{"formula": "SrNbO3", "sg": "Pnma", "case": "(100) surface, 8.5 Å film", "xc": "r2SCAN+rVV10", "calculated band gap [eV]": 0.0}
{"formula": "Ba2Zn2Se3S", "sg": "Pm", "xc": "HSE06", "energy of mixing from BaZnSe2 and BaZnS2 in the P42/m structure [meV/atom]": 0.652}
{"formula": "Hf5Zr2C7", "sg": "I4/mmm", "case": "substitutional N impurity at the C site (N(C)) (next to 2 Hf and 4 Zr), 14.3% N doping", "xc": "PBEsol", "density of states within about 0.4 eV of the Fermi level [states/eV per atom]": 0.155}
{"formula": "BaBi2O6", "sg": "Fddd", "case": "(010) surface, 6.1 Å film", "xc": "HSEsol", "electron affinity [eV]": 4.6}
{"formula": "Ta3VW4 (110)", "sg": "P4/mmm", "case": "t_film = 4.5 Å", "xc": "HSE06", "remark": "doubtful", "density of states within about 0.2 eV of the Fermi level [states/eV per atom]": 0.887}
{"formula": "Cu2HgSnTe4", "sg": "I-42m", "case": "substitutional Mn impurity at the Sn site (Mn(Sn)), sublattice concentration 1/4", "xc": "HSE06", "remark": "doubtful: the moment doesn't fit the electron count, so bands are partly filled on this k-mesh", "calculated gap between filled and empty levels [eV]": 0.000, "net spin moment of the cell [μB]": 3.75, "largest spin moment on one atom [μB]": 4.372}
{"formula": "Ba2PtCuZn6", "sg": "R-3m", "xc": "r2SCAN", "lattice constant a [Å]": 6.625, "lattice constant c [Å]": 17.21, "density [g/cm³]": 7.048, "mean distance to the nearest neighbour [Å]": 2.659, "shortest distance between two atoms [Å]": 2.459}
{"formula": "Ni2AuSn2Sb2 (10-11)", "sg": "R-3m", "case": "t_film = 11.0 Å", "xc": "OFR2", "work function [eV]": 4.3}
{"formula": "Ca2SnSe4", "sg": "Cmmm", "case": "neutral Sn interstitial (Sn(i)), 28-atom supercell, referenced to the pure elements", "xc": "r2SCAN", "formation energy [eV]": -0.2}
{"formula": "YRh2Sn", "sg": "I4/mmm", "case": "substitutional Ga impurity at the Sn site (Ga(Sn)), sublattice concentration 1/8", "xc": "PBEsol", "substitution energy [eV]": 0.1}
{"formula": "Pt4SSe3Te4", "sg": "Pm", "case": "neutral Se vacancy defect (v(Se)) (site 2 of 3), 24-atom supercell, referenced to the pure elements", "xc": "MS1", "remark": "doubtful: it includes the strain energy of another functional's geometry", "formation energy [eV]": 1.5}
{"formula": "Cs2U2O7 (cesium diuranate)", "sg": "C2/m", "case": "substitutional Ba impurity at the Cs site (Ba(Cs)), 25% Ba doping", "xc": "MS0", "net spin moment of the cell [μB]": 1, "largest spin moment on one atom [μB]": 0.353}